Simulation summary

Crystal & Space group & Functional & Remark & Formation energy [eV atom⁻¹] \\
\hline
Mn2IrO4 & P2/m & vdW-DF-cx & doubtful: it includes the strain energy of another functional's geometry & -1.11 \\